DFT results

Formula & System & Method & Shortest Mo-Mo bond length at the adsorbate/surface interface [angstrom] & Minimum bond length from adsorbed-species nitrogen to surface molybdenum [angstrom] & Maximum C–C bond distance in the adsorbate [angstrom] & Longest intra-adsorbate Mo-N bond length [angstrom] & Longest intra-adsorbate C-N bond length [angstrom] \\
\hline
Mo((CH3)3CN)2(N(CH3)2)2 adsorbed on Mo(110) precovered with 4.6 CO per nm² & in-plane cell area 1.75 nm² & rev-vdW-DF2 & 2.66 & 1.96 & 1.55 & 2.17 & 1.50 \\